With r²SCAN, we obtain for PtCu6 (#166) (-3% biaxial strain in the (0001) plane, other dimensions held) a N(E) within ~0.2 eV of E_F of 0.299 states/eV per atom, a strain energy per atom of 33.65 meV atom⁻¹ and a mean in-plane stress σ_∥ (positive = tensile) of -15.64 GPa.
With HSEsol, we obtain for LiNiP2O7 (C2) (-0.8% biaxial strain in the (100) plane) a maximum local spin moment of 0.915 μ_B.